Crystal; Space group; System; Theory; Remark; Result
auricupride (AuCu₃); -; Fe on the Cu site, substitution level 1/24; HSE06; -; substitution energy E_sub 0.43 eV
CaZn2GaAl; Imm2; (100) surface, 8.1 Å film; vdW-DF-cx; doubtful; near-Fermi-level density of states (DOS, window half-width ≈ 0.2 eV) 0.375 states/eV per atom
tetragonal K₃OBr; P4/mbm, No. 127; (100) surface plane, 10.9 Å thick; HISS; doubtful: it includes the strain energy of another functional's geometry; E_surf 0.28 J/m2
Mo2P3; P-6m2; Se substituting for P (6-fold site), 1 in 21; PBEsol; -; near-Fermi-level density of states (DOS, window half-width ≈ 0.4 eV) 0.269 states/eV per atom
tetragonal CoCu₈; I4/mmm, No. 139; (001) surface plane, 7.1 Å thick; HSE12s; doubtful: it includes the strain energy of another functional's geometry; E_surf 1.31 J/m2
Ir7Al; Fm-3m; neutral Ir vacancy (next to 12 Ir), 32-atom cell, Al-rich; r2SCAN; doubtful; E_form 2.20 eV
orthorhombic SrRuO₃ (SRO); C222₁, No. 20; Pb on the Sr site (10-fold site), substitution level 1/8; HSE06; doubtful: the cells may differ in a second way, such as a distortion that only some of them made, so their differences needn't come from the stated change; near-Fermi-level density of states (DOS, window half-width ≈ 0.4 eV) 0.204 states/eV per atom
monoclinic La₃LuO₆; Pm, No. 6; neutral La vacancy (site 2 of 3), 30-atom supercell; PBEsol; doubtful; total spin magnetic moment of the cell 3 μB